Computed values

Formula & Theory & Distance to the nearest Pd atom (at the easiest hop's saddle) [Å] & Height above the clean surface's outermost atom (at the easiest hop's saddle) [Å] & Bader charge (at the easiest hop's saddle) [e] & Magnitude of its Hirshfeld spin moment (at the easiest hop's saddle) [μB] \\
\hline
individual In atom on the (111) surface of Pd & PBEsol & 2.59 & 2.13 & 0.55 & 0.00 \\